{"compound": "La2Ir3CoSi4", "space_group": "P-4m2", "system": "Ba substituting for La, 1 in 6", "method": "vdW-DF2", "remark": "doubtful: it includes the strain energy of another functional's geometry", "ΔE_sub [eV]": 1.11}
{"compound": "GaInSSe", "space_group": "C2/m", "system": "Pb incorporated on the Ga sublattice, 1 out of 6", "method": "rVV10", "ΔE_sub [eV]": 0.76}